First-principles data

## GdAl2Si2 (P-3m1)
r2SCAN results
remark: the magnetic order is undecided
net spin moment: 1.4 μB per atom

## tetragonal ThGeTe (I4/mmm)
r2SCAN results
net spin moment: 0.0 μB per atom

## PtGe2 (Fm-3m)
r2SCAN results
net spin moment: 0.0 μB per atom

## tetragonal YNi4Si2 (P42/mnm)
r2SCAN results
net spin moment: 0.0 μB per atom

## tetragonal MnRhZn (I4mm)
r2SCAN results
net spin moment: 0.0 μB per atom

## BaFeNiSb2 (I-4m2)
r2SCAN results
net spin moment: 0.0 μB per atom

## Zr5PbBi2 (Ama2)
r2SCAN results
net spin moment: 0.0 μB per atom

## tetragonal Ag3Cu4F12 (I4mm)
r2SCAN results
remark: the magnetic order is undecided
net spin moment: 0.0 μB per atom